{"compound": "SnSb (tin antimonide)", "system": "(100)-oriented film, ca. 9 Å thick, outermost tin exchanged for lead", "method": "GGA-PBE", "WF [eV]": 4.1}